second transition state in the aqueous cleavage of the Si-Si bond of SiH(SiH3)(OH)-SiH3 (a cluster model of silicon) by HF with H3O⁺, 3 further explicit waters, etchant at 1 mol/L, its parts already together, associative path; at this point: H transfer by ωB97M-V/SMD//B3LYP-D4 => Wiberg bond order between the central Si and the leaving Si 0.96, IAO partial charge of the central Si 0.76 e, IAO-derived partial atomic charge on the Si being displaced 0.35 e
a-InGaZnO (In:Ga:Zn = 2:1:3), In atom (neighbours O at 2.11, 2.11, 2.13, 2.17, 2.20 and 2.31 Å; nearest metal Zn at 2.95 Å), sample 4, generated by quenching, no defect introduced by HSE06 ΔSCF on r2SCAN geometries (remark: not checked against measurements; a learned potential made the glass) => In 3d chemical shift in binding energy, referenced to the average of all In sites in the defect-free film -0.74 eV
acetic acid adsorbed on AlN(10-10), with one F on each top Al and one H on each top N, intact molecule, surface coverage 1.08 nm^-2 by r2SCAN+rVV10 => deformation energy of the surface 0.12 eV, deformation energy of the adsorbate 0.05 eV, interaction term of the adsorption energy, with adsorbate and surface in their deformed geometries -1.08 eV, nonlocal correlation contribution to the adsorption energy (dispersion) -0.22 eV
a-InGaZnO (In:Ga:Zn = 10:1:1), 10 non-hydroxyl O atoms (those within 4 Å of the defect) at interstitial H (charge -1; as a hydroxyl; nearest metals Zn at 2.5 Å, In at 2.6 Å, In at 2.8 Å, In at 2.9 Å and In at 3.3 Å) by r2SCAN (remark: not checked against measurements; a learned potential made the glass; it may ionize in a larger cell; metals trap two of the electrons, and in HSE06 such forms are almost never as stable as charge +1; without the cell's charged background, about 0.2 eV higher per unit of positive charge) => mean initial-state chemical shift in O 1s binding energy with respect to the same sites in the defect-free host 0.02 eV
shorted capacitor of polar (Pca21) Hf0.5Zr0.5O2 (001) on Ti-ended TiN(111) and under Al(111), 8 cation planes thick, ordered alloy, rock-salt TiN and fcc Al strained to fit the film, abrupt single-domain model, polarization counted from cubic fluorite, polarized away from the top interface, at the interface that the polarization points toward by r2SCAN+rVV10 (remark: not checked against measurements; the top electrode is strained by up to 6.9%; an electrode reconstructed; the film became distorted at an interface; the film reconstructed here) => distance between the film's outermost cation plane and the first electrode plane 2.64 Å, buckling of the interfacial electrode plane 0.19 Å, Bader charge per unit area of the electrode half nearer the interface 5.83 e/nm², Bader atomic charge averaged over the film's outermost O atoms -1.42 e, maximum height of the film's O atoms above its outermost cation plane 1.55 Å
bare rutile TiO$_2$(110), ordered monolayer of the phosphonic acid C11H25O3P (R-PO(OH)2 → RPO3H* + H*, R = undecyl, H* on a surface anion) by optB88-vdW on rev-vdW-DF2 geometries (remark: not checked against measurements; sensitive to the slab's thickness; a small difference, which magnifies errors; at one density or more, protons moved, so the layer isn't quite the equation's product) => differential reaction energy per molecule from 2.61 to 3.49 molecules/nm² (negative = favorable) -3.1 eV
adsorbed Rh(CO)$_2$ on Rh(100) by rev-vdW-DF2 (remark: this method missed its lab check) => energy of formation from Rh(s), CH$_4$(g), H$_2$O(g) and H$_2$(g) 2.07 eV
amorphous gallium-zinc oxide (2:1 Ga:Zn), O atom (bonded to 3 Ga; 2.88 Å from the defect) at interstitial H (charge -1; as H on metal; nearest metals Ga at 1.6 Å, Ga at 3.3 Å, Ga at 3.4 Å, Ga at 3.5 Å and Ga at 3.5 Å) by r2SCAN (remark: not checked against measurements; a learned potential made the glass; usually not the lowest form at this charge; without the cell's charged background, about 0.2 eV higher per unit of positive charge; with the core hole its sign may differ) => ΔE$_B$(O 1s, initial state) with respect to the pristine-film O average -0.08 eV, initial-state oxygen 1s core-electron binding energy minus that of the same atom without the defect -0.06 eV
clean MgO(100) surface, F atom (bonded to 3 Mg of the surface) of reacted XeF2 (split into Xe (with no bond to the surface) and 2 × F (on Mg)), 0.71 nm⁻² coverage by PBEsol ΔSCF on r2SCAN+rVV10 geometries (remark: not checked against measurements; other products may be lower) => F 1s core-level shift (CLS) from the line of F bound to Xe in gas-phase XeF$_2$ -2.05 eV
rearranged form of amorphous SiO2 with F, one impact of a neutral 50 eV Ar atom, incident along the normal, on a line that passes 0.56 Å from F 1.4 Å below the top and 0.92 Å from Si 2.3 Å below the top, slab at 0 K, depths below the host's highest atom, negative above it by r2SCAN molecular dynamics (remark: one trajectory, not a mean; a learned potential made the glass) => PE gain (t = 0.8 fs) -0.02 eV, PE gain (t = 5 fs) 0.14 eV, PE gain (t = 9.2 fs) 2.02 eV, PE gain (t = 13.7 fs) 12.19 eV, PE gain (t = 15.7 fs) 15.85 eV, PE gain (t = 19.9 fs) 10.21 eV
Hf$_{0.5}$Zr$_{0.5}$O$_2$ (orthorhombic, Pca21, polar) with 6.25% of the anions replaced by Se, stress-free, one Hf$_{16}$Zr$_{16}$O$_{60}$Se$_4$ SQS, monodomain, 1 = long axis, 3 = polarization direction with fluorite as the nonpolar reference by HSE06 (remark: not checked against measurements) => elastic constant C$_{44}$ 50 GPa, elastic constant C$_{55}$ 74 GPa, elastic constant C$_{66}$ 96 GPa
wurtzite GaN (space group P63mc), Zn on Ga's site next to Zn on Ga's site, charge 0, spin 1, about Cs symmetry, nucleus: N with 3 Ga at 1.92 to 1.94 Å and 1 Zn at 2.02 Å, 3.21 Å from the atom with the most spin, mean of 2 alike by r2SCAN on HSE06 geometries (remark: probably depends on the cell's size) => local spin population from Voronoi analysis 0.140 electrons
gas-phase dissociation GaMe2(hmds) → GaMe2 + hmds, hmds: bis(trimethylsilyl)amido by PBE0-D3(BJ)//ωB97X-D3(BJ) (remark: not checked against measurements) => bond dissociation energy D_0 4.00 eV
α-Al$_2$O$_3$, defect pair of a substitutional F impurity at the O site and a substitutional N impurity at the O site, charge -1, spin 1/2, about C1 symmetry, nucleus: O with 4 Al at 1.84 to 2.09 Å, 2.09 Å from the atom with the most spin by DD-PBE0 on HSE06 geometries (remark: this charge is never the stable one) => ¹⁷O isotropic hyperfine coupling constant -60.4 MHz, axial component of the ¹⁷O hyperfine tensor, (A∥ − A$_{iso}$)/2 -4.20 MHz, ¹⁷O C$_Q$ 2.59 MHz, local spin population from Voronoi analysis 0.036 electrons
Al (space group Fm-3m), kink in a close-packed, triangular-microfaceted step of type B bounding the (111) terrace, Al atom with coordination number 7 (cutoff 3.41 Å) on the unreconstructed (9 11 5) vicinal surface, kink spacing 7.1 Å, terrace width 8.2 Å by PBEsol => atomic shift from the bulk-truncated position perpendicular to the vicinal plane (positive toward the vacuum) -0.10 Å, average change from bulk in the lengths of bonds to neighboring atoms -1.9 %
a-InGaZnO$_4$, reaction Zn-O + H2S → Zn-SH + H-O of one molecule with one Zn-O bond, at one 1.97 Å bond picked for a low transition state and for a low product, with the attacked Zn bonded to 4 O, and the leaving O to 2 Zn and 2 In at angles of 84°, 113° and 166° to the bond by transition-state theory on r2SCAN+rVV10 (remark: not checked against measurements; a learned potential made the glass; other bonds change too; may be several orders of magnitude too high; the search is unsure in glasses with a metal; includes the molecule's move from another atom, where it may react more easily; the attacked bond doesn't fully break; no tunnelling or back reaction) => lg k at 25 °C (rate constant k in s⁻¹, reactant molecule already beside the bond) 10.8